Crystal  Space group  Case  measured  Method  Result
trigonal V₃S₈  P3̄m1  -  -  r2SCAN  formation enthalpy -0.60 eV atom⁻¹
trigonal Mg₃Nb₆O₁₁  P3̄m1  -  -  r2SCAN  isotope-pure κph at room temperature, averaged over directions (BTE, r2SCAN) 18.36 W m-1 K-1; 4ph scattering rate Γ_4ph normalised by the total rate for heat-carrying modes at room temperature (BTE with r2SCAN force constants) 2 %
monoclinic ScOF  P21/c  -  -  PBE0  electronic band gap at the PBE0 level 7.17 eV
valentinite (Sb₂O₃)  -  -  optical gap = 3.3 eV (orthorhombic)  HSE06  calculated VBM–CBM gap 3.25 eV
monoclinic Ge₃Se₂Br₂  Pc  -  -  r2SCAN+rVV10  formation enthalpy -0.33 eV atom⁻¹
tetragonal PtBe₂  I4/mmm  -  -  PBEsol  formation enthalpy -0.54 eV atom⁻¹
tetragonal MgHfCr₄Ga₂  P4/mmm  -  -  r2SCAN+rVV10  electron effective mass for density of states calculations 3.18 m0; lightest principal electron mass 1.00 m0; heaviest principal electron mass 1.27 m0; interband spacing to the next-higher band at the electron band edge 0.15 eV; hole density-of-states effective mass 1.44 m0; minimum eigenvalue of the hole effective-mass tensor 0.92 m0
rhombohedral Tl₂NiMnO₆  R3̄  -  -  r2SCAN+U  electron effective mass 0.35 m0
half-Heusler HfIrSb  -  element: Sb  -  PBEsol, harmonic  single-axis r.m.s. vibration amplitude of antimony at 298 K calculated with the PBEsol functional 0.061 Å
tetragonal Tl₂ZnGeO₄  I4̄  -  -  r2SCAN  electron effective mass 0.78 m0
tetragonal Li₂CuNbSe₄  P4̄2m  -  -  r2SCAN  crystallographic density Dx 3.65 g/cm³; energy relative to competing phases 13 meV atom⁻¹; energy of cohesion 3.93 eV atom⁻¹
vacancy-ordered double perovskite Cs2TeCl6  Fm-3m  gap: HSE06, wavelength: 589, thickness: 500  -  r2SCAN+rVV10 with independent particles and HSE06's gap  ion-clamped dielectric constant within the independent-particle approximation (IPA) 3.97
NaCl-type DySb  -  -  -  PBEsol, Reuss's bound at 300 K  bulk modulus in the Reuss approximation at room temperature calculated with the PBEsol functional 65 GPa
PbSnI4  Pmc21  -  -  r2SCAN, averaged at 300 K  average hole effective mass 1.14 m0
orthorhombic Ra₂BaI₃F₃  Cmme  -  -  r2SCAN  crystallographic density Dx 6.17 g/cm³; energy relative to competing phases 2 meV atom⁻¹; energy of cohesion 4.42 eV atom⁻¹
trigonal Ca₃AgAl₅  P3̄m1  -  -  PBEsol  magnetization M 0.00 Bohr magnetons per atom
antiperovskite Ca₃GeN  -  -  -  r2SCAN, from the Fermi surface  average plasma frequency 2.92 eV
orthorhombic ReOs  Pmma  -  -  r2SCAN  crystallographic density Dx 21.82 g/cm³; energy relative to competing phases -16 meV atom⁻¹; energy of cohesion 7.93 eV atom⁻¹; total DOS at the Fermi energy 0.65 per eV per atom
hexagonal Hf₂InB₂  P6₃/mmc  -  -  r2SCAN+rVV10  magnetization M 0.00 Bohr magnetons per atom
ZnAl₂O₄ spinel  -  -  -  a calculation of effective masses (r2SCAN on HSE06's structure, without spin-orbit coupling)  averaged hole mass from the r2SCAN meta-GGA 1.84 m0; electron effective mass for density of states calculations 0.37 m0; lightest principal electron mass 0.38 m0; heaviest principal electron mass 0.38 m0; interband spacing to the next-higher band at the electron band edge 3.42 eV; hole density-of-states effective mass 7.91 m0
rhombohedral Ba₂Pd  R3̄m  -  -  r2SCAN+rVV10  V/N 44.7 Å³ per atom
hexagonal CaZnOS  P6₃mc  -  -  r2SCAN+rVV10  formation enthalpy -2.12 eV atom⁻¹
tetragonal CaBe₂Ge₂  I4/mmm  -  -  r2SCAN+rVV10  formation enthalpy -0.31 eV atom⁻¹
orthorhombic CaGaSn  Pnma  -  -  r2SCAN  fraction of incident solar radiation absorbed by a flat surface 41 %; Q_LSP (−ε′/ε″) at 350 nm 0.56; reflectivity at 350 nm 61 %; visible light transmittance of a film 10 nm thick 20 %; difference in reflectivity between polarization directions at a wavelength of 350 nm 11 points; ratio of the second-largest to the largest principal plasma energy 0.89